Crystal & Symmetry & Theory & Energy above the convex hull [meV/atom] & Cohesive energy per atom [eV/atom] & Density [g/cc] \\
\hline
KNaO & P4/nmm & r2SCAN & 2 & 2.85 & 2.67 \\